Compound	Theory	Interface energy [J/m²]
VSb2 deposited on SiGe(100)	r2SCAN	0.75